Calculated properties

Compound & Space group & measured & Functional & Result \\
\hline
orthorhombic ScCo$_{2}$B$_{6}$ & Immm & - & DFT (r2SCAN) & permittivity at 633 nm (ε1) 4.2; permittivity at 633 nm (ε2) 21 \\
RaGeF6 & R-3 & - & DFT (r2SCAN) & mean Bader charge (Ra) 1.82 e; mean Bader charge (Ge) 2.80 e; mean Bader charge (F) -0.77 e \\
monoclinic RbCdScS$_{3}$ & P2$_{1}$/m & - & r2SCAN+rVV10 & mean Bader basin volume (Rb) 27.8 Å³; mean Bader basin volume (Cd) 18.0 Å³; mean Bader basin volume (Sc) 10.5 Å³; mean Bader basin volume (S) 31.5 Å³ \\
monoclinic La$_{4}$Ni$_{2}$Zn$_{3}$ & C2/m & - & DFT (r2SCAN) & colour CIELAB (L*) 81; colour CIELAB (a*) 0.00; colour CIELAB (b*) 0.00; colour CIELAB (C*) 1 \\
monoclinic Cu$_{2}$Ag$_{3}$Zn$_{4}$ & C2/m & - & DFT (r2SCAN) & volume 14.4 Å³/atom \\
tetragonal Mn$_{2}$FeF$_{8}$ & I$\bar{4}$2m & - & r2SCAN+U & states at the Fermi level 0.15 per eV per atom \\
monoclinic Ag$_{2}$Au$_{2}$Zn$_{3}$ & C2/m & - & DFT (r2SCAN) & colour CIELAB (L*) 90; colour CIELAB (a*) 0.00; colour CIELAB (b*) 2; colour CIELAB (C*) 2 \\
rhombohedral Mn$_{3}$Sn$_{2}$V(PO$_{4}$)$_{6}$ & R3 & - & r2SCAN+U & sizes of spin moments (with spin-orbit coupling, V) 0.80 μB; net spin moment (with spin-orbit coupling) 14.00 μB per formula unit \\
orthorhombic CoFeF$_{5}$ & Immm & - & r2SCAN+U shifted to the HSE06 gap & refractive index at long wavelengths 1.57; electronic permittivity 2.46; refractive index at 589 nm 1.59; birefringence at long wavelengths 0.055; birefringence at 589 nm 0.065; Abbe number 31 \\
BaPdIn & P213 & - & DFT (r2SCAN) & plasma frequency 2.86 eV; rms Fermi velocity 4.34 ×10⁵ m/s; resistivity times mean free path 28.3 ×10⁻¹⁶ Ω m² \\
cubic CrMnFeSi & F$\bar{4}$3m & - & DFT (r2SCAN) & electrons per atom (filled shells, Si 3p) 3.0; band centre from the Fermi level (filled shells, Si 3p) -4.78 eV \\
orthorhombic NaAgCdF$_{4}$ & Imma & - & DFT (r2SCAN) & electron density of states mass 0.54 m_e; effective density of conduction states at 300 K 1e+19 per cm³; distance to the next conduction band 4.14 eV; hole mass 14 m_e; hole density of states mass 16 m_e; effective density of valence states at 300 K 1.6e+21 per cm³ \\
tetragonal SrCaNi$_{8}$Sn$_{4}$ & I422 & - & DFT (r2SCAN) & width of hyperbolic range 0.00 eV; mean interband ε2 from 800 to 2500 nm 32 \\
cubic Gd$_{2}$O$_{3}$ (gadolinia) & Ia$\bar{3}$ & bulk modulus = 188 GPa (cubic C-type, pressure derivative fixed at 4) & DFT (r2SCAN) & gap slope with pressure 8.7 meV/GPa; computed gap slope with log volume -1.23 eV; computed least direct gap slope with log volume -1.61 eV; log moment slope with log volume 0.02; hydrostatic bulk modulus 142 GPa \\
orthorhombic Ba$_{2}$YScO$_{5}$ & Cmc2$_{1}$ & - & hybrid DFT (HSE06) & computed band gap 4.67 eV \\
tetragonal NbMo$_{4}$Ir$_{5}$ & P4/mmm & - & DFT (r2SCAN) & energy of formation -0.37 eV/atom \\